DFT results

| Formula | Symmetry | Method | Theoretical Eg [eV] | expt. |
|---|---|---|---|---|
| Y2NbBe4S | R3m | r2SCAN | 0.00 | - |
| Si2O3ClF | R3m, rhombohedral | HSE06 | 7.36 | - |
| KLi(OCN)2 | C2/m, monoclinic | HSE06 | 5.78 | - |
| Ba2LuInSe5 | Cmc21, orthorhombic | HSE06 | 2.09 | - |
| KSiBO4 | P31c, trigonal | HSE06 | 7.31 | - |
| Tl2CrCl4 | Cmce | r2SCAN+U | 1.32 | - |
| NaSiBO4 | I-4, tetragonal | HSE06 | 7.84 | - |
| YHBr2 | P63/mmc, hexagonal | HSE06 | 4.57 | - |
| β-NaAlO2 | - | DD-r2SCANH | 8.12 | - |
| LiMo3AsS5 | Cm | r2SCAN | 1.25 | - |
| ZnTe | F-43m, cubic | HSE06 with spin-orbit coupling | 2.01 | band gap 2.2 eV (cubic, 298 K) |
| Ca2NF | I41/amd, tetragonal | HSE06 | 2.82 | - |
| Hg2Sb2O7 | Fd-3m, cubic | r2SCAN | 0.53 | - |
| half-Heusler HfPtPb | F-43m | HSE06 | 1.02 | - |
| CuGaO(PO4) | C2/m | HSE06 | 4.08 | - |
| Ba2SrCl6 | P-3m1, trigonal | HSE06 | 6.74 | - |
| GaAlN2 | P3m1, trigonal | HSE06 | 4.21 | - |
| CsWF6 | R-3 | HSE06+D3 | 2.17 | - |
| CrIr2O6 | P42/mnm, tetragonal | r2SCAN | 0.00 | - |
| Rb2PdAs2 | Cmcm, orthorhombic | HSE06 | 1.57 | - |
| LiPOF4 | C2/c, monoclinic | HSE06 | 8.22 | - |
| trirutile Li2CrF6 | - | PBE | 0.00 | - |
| LiBH4 phase III | - | r2SCAN | 5.94 | - |
| Fe2O3 | P3121, trigonal | r2SCAN+U | 3.02 | Fe2O3 (phase not stated): band gap 2.2 eV (bulk) |